DFT results

formula	system	theory	remark	no. of unpaired electrons for defect charge +4	no. of unpaired electrons for defect charge +3	no. of unpaired electrons for defect charge +2	no. of unpaired electrons for defect charge +1	no. of unpaired electrons for defect charge 0	no. of unpaired electrons for defect charge -1
B-tantalum pentoxide	Rh(Ta) center	r²SCAN	the spin is unsure	0.0	1	2	3	2	1